Calculated properties

| Compound | Symmetry | Case | Theory | Remark | Result |
|---|---|---|---|---|---|
| zinc-blende silicon carbide | - | gold incorporated on the silicon sublattice (Au_Si), charge q = 0, 2S = 3, n_def = 1×10²⁰ cm⁻³ | PBEsol (partly with r2SCAN force constants) + T-matrix and Boltzmann transport | the same calculation in r2SCAN missed its lab check; leaves out scattering by the defect's spin or reorientation; from a small supercell, whose images affect the defect strongly | κL (300 K, boundary MFP 20 nm) 29.7 W/(m K); κL (300 K, boundary MFP 100 nm) 66.0 W/(m K); κL (300 K, boundary MFP 1000 nm) 104 W/(m K) |
| indium gallium zinc oxide (ZnInGaO4) | R3m, #160 | gold incorporated on the zinc sublattice (Au_Zn), ordered structure, charge state +1, phonon-carrier scattering neglected, directionally averaged | r2SCAN + T-matrix and Boltzmann transport | this method missed its lab check on dopants that give free carriers; the defect's scattering is probably a little low; the real, disordered material conducts heat much less well | 300 K lattice thermal conductivity at a defect density of 1E17 cm-3 24.7 W/(m K); lattice thermal conductivity κL (300 K, 1e18 defects/cm³) 24.6 W/(m K); 300 K lattice thermal conductivity at a defect density of 1E19 cm-3 23.1 W/(m K); κL at 300 K with 1 × 10²⁰ defects/cm³ 17.4 W/(m K); phononic thermal conductivity at 300 K with 1 × 10²¹ defects per cubic centimetre 9.10 W/(m K) |
| alpha-alumina | R-3c, #167 | ruthenium incorporated on the aluminum sublattice (Ru_Al), defects of charge -1, no scattering by free electrons or holes, mean over crystal directions | PBEsol (partly with r2SCAN force constants) + T-matrix and Boltzmann transport | the same calculation in r2SCAN missed its lab check on dopants that give free carriers; the defect's scattering is probably a little low | 300 K lattice thermal conductivity at a defect density of 1E17 cm-3 36.4 W/(m K); lattice thermal conductivity κL (300 K, 1e18 defects/cm³) 36.3 W/(m K); 300 K lattice thermal conductivity at a defect density of 1E19 cm-3 34.9 W/(m K); κL at 300 K with 1 × 10²⁰ defects/cm³ 27.4 W/(m K); phononic thermal conductivity at 300 K with 1 × 10²¹ defects per cubic centimetre 13.8 W/(m K) |
| wurtzite AlN | P63mc | C on Al's site, charge +1, no free-carrier scattering, 1e20 defects/cm³, averaged over directions | r2SCAN + T-matrix and Boltzmann transport | this method missed its lab check on dopants that give free carriers; the defect's scattering is probably a little low | κL (300 K, boundary MFP 20 nm) 30.6 W/(m K); κL (300 K, boundary MFP 100 nm) 72.7 W/(m K); κL (300 K, boundary MFP 1000 nm) 149 W/(m K) |